triclinic SrAs₂Se₃S (P1) by TM => E_mix (ref. SrAs₂S₄ and SrAs₂Se₄, both P1) -10.91 meV atom⁻¹